First-principles data

PBE gives cubic Ru2FeBi in Fm-3m, cubic (using the Ru2FeSn cell parameters) (remark: doubtful) a net moment of 1.07 μB per atom.

r2SCAN gives tetragonal Ni in I4/mmm, tetragonal a net moment of 0.64 μB per atom. Experiment gives Ni (fcc, Fm-3m) a saturation moment per atom of 0.6 μB.

PBEsol gives rhombohedral Be3Ti in R-3m, rhombohedral ([11-20] axis strained uniaxially by +2.4%) a net moment of 0.18 μB per atom.

r2SCAN gives rhombohedral CaNiMn3O8 in R-3m, rhombohedral a net moment of 0.85 μB per atom.

SCAN predicts that B2 TiCo in Pm-3m, cubic has a net moment of 0.44 μB per atom.

r2SCAN predicts that monoclinic Cs2K4Mn2O7 in Pc, monoclinic has a net moment of 0.00 μB per atom.

PBE+U gives NaEuSn in P63mc a net moment of 2.47 μB per atom.

PBE+U gives trigonal CdCuCoF6 in P-31c, trigonal a net moment of 0.44 μB per atom.